DFT results

The reaction O-WF5* + HCOOH → O-WF4(O2CH)* + HF (co-reactant's ligand exchange; following O-H* + WF6 → O-WF5* + HF; the grafted W is bonded to one O of the surface) on α-cristobalite SiO2(101) with 4.9 single silanols per nm² (1.63 nm² cell) was studied in r2SCAN+rVV10, where its length of the newly formed W–O bond in the product equals 1.92 Å.